Calculated properties

crystal, symmetry, method, density [g/cm³], mean distance to the nearest neighbour [Å], lattice constant a [Å], lattice constant b [Å], lattice constant c [Å]
Ni2Pt, No. 63, LDA, 14.71, 2.502, 3.553, 10.91, 3.642